## rhombohedral ReNa<sub>2</sub>Br<sub>6</sub> (R-3, rhombohedral)
r2SCAN+rVV10 results
mean atomic volume: 28 A^3/atom

## PbBi2S4 (Pnma)
HSE06 with spin-orbit coupling results
calculated VBM–CBM gap: 1.1 eV

## VWSe4 (P-6m2)
r²SCAN results
E<sub>f</sub>: -0.7 eV per atom

## cubic Ir<sub>2</sub>Bi<sub>2</sub>O<sub>7</sub>(111) slab (Fd-3m, cubic)
r²SCAN results
surface formation energy: 1.2 J/m^2